DFT results

Compound, System, Theory, Length of the Al–Sb bond to the leaving group [angstrom], Imaginary frequency magnitude [cm⁻¹]
the first transition state in the aqueous cleavage of the Al-Sb bond of AlCl2(H2O)-SbH2 (a cluster model of AlSb) by water, "3 further explicit waters, in pure water, hydrolysis; at this point: Al-Sb breaks", B3LYP-D4/C-PCM, 3.536, 97